Computed values

GGA-PBEsol gives CdAlInS4 (No. 82) an energy of formation of -0.7 eV/atom.
r2SCAN meta-GGA predicts that SrLa2TiO6 (No. 148) has a volume of 15 Å³/atom.
r2SCAN meta-GGA gives MgNi (P4/mmm) an energy of formation of -0.1 eV/atom.
PET-MAD-S 1.6 (machine-learned potential) predicts that In3AlAs3Sb (No. 6) has an elastic Debye temperature of 239.2 K.
MACE-MPA-0 (machine-learned potential) predicts that TiAu4Al (No. 65) (remark: without LO-TO splitting) has a top optical phonon of 237 cm-1.
DD-r2SCANH gives YScV2O8 (No. 82) (-1.5% biaxial strain in the (001) plane) a calculated smallest direct gap of 4.743 eV.
GGA-PBEsol gives BaPbTe2 (No. 166) an energy of formation of -1.0 eV/atom.
rev-vdW-DF2+SOC gives TaZrMn4 (F-43m) (on the lattice of HfZrMn4) a net moment of 0.5 μB/atom.
r2SCAN meta-GGA gives Cu3As (Pm-3m) a lowest optical phonon at the zone centre (negative if imaginary) of -97.38 cm⁻¹.
DFT-LDA gives HfTiNi2Ge4 (No. 99) (remark: doubtful: it includes the strain energy of another functional's geometry) an energy of formation of -0.6 eV/atom.
r2SCAN meta-GGA gives BaPtN (No. 131) a lattice constant a of 3.858 Å, a lattice constant c of 8.470 Å, a density of 9.125 g/cm³ and a mean distance to the nearest neighbour of 2.241 Å.
r2SCAN+D3(BJ) predicts that MgCaO2 (No. 166) (-1.6% biaxial strain in the (0001) plane) has an energy relative to the unstrained cell of 5.719 meV/atom and a mean in-plane stress, positive in tension of -5.185 GPa.